Calculated properties

| Crystal | Symmetry | System | Theory | Remark | Fermi velocity averaged over the Fermi surface [×10⁵ m/s] |
|---|---|---|---|---|---|
| YVB₄ | #55 | r2SCAN structure, axes c < a < b | r2SCAN with spin–orbit coupling | - | 3.00 |
| LiPd | P-6m2 | r2SCAN structure | r2SCAN with spin–orbit coupling | - | 9.46 |
| ScAgSn | #189 | r2SCAN structure | r2SCAN with spin–orbit coupling | - | 3.33 |
| MgRuSn4 | I4/mcm | r2SCAN structure | r²SCAN | - | 5.82 |
| La₂InGe₂ | #127 | r2SCAN structure | r2SCAN with spin–orbit coupling | - | 4.72 |
| BaPb | Cmcm | r2SCAN structure, axes c < a < b | r2SCAN with spin–orbit coupling | - | 4.91 |
| ReAl₁₂ | #204 | r2SCAN structure | GGA-PBEsol | - | 7.18 |
| Mo₃Pd₂N | #213 | r2SCAN structure | HSE | - | 2.87 |
| LuNiGa₂ | #63 | r2SCAN structure, axes a < c < b | LAK | - | 6.11 |
| AuTe₂Cl | #63 | r2SCAN structure, axes a < c < b | r2SCAN with spin–orbit coupling | without dispersion, so weakly bound layers or chains may lie too far apart; its Fermi surface is small, so slight doping could change this greatly | 4.88 |
| Lu₅In₃ | #193 | r2SCAN structure | GGA-PBEsol | a lower, magnetic state may exist | 1.90 |
| CsCl-type CaTl | #221 | r2SCAN structure | GGA-PBEsol | - | 9.68 |